DFT-r2SCAN gives GdCuGe (P6₃/mmc) a compression modulus of 93 GPa. DFT-PBEsol gives Ti₄V₂C₃N₃ (P3m1) a compression modulus of 301 GPa. PET-OMat-S (machine-learned potential) gives TaCo₂NiSi₅ (P3m1) a compression modulus of 159 GPa. DFT-PBEsol gives Sr₂Y₂O₅ (C2/m) a compression modulus of 117 GPa. SevenNet-0 (machine-learned potential) gives Co₈MnAl₃Ga₄ (Pm3̄m) a compression modulus of 180 GPa. SevenNet-0 (machine-learned potential) gives WPd₃ (Pmmn) a compression modulus of 210 GPa. rev-vdW-DF2 predicts that RhSeI (P2₁/m) has a compression modulus of 31 GPa. MACE-MPA-0 (machine-learned potential) gives La₃Al₃Ga₂SnO₁₄ (P321) a compression modulus of 126 GPa.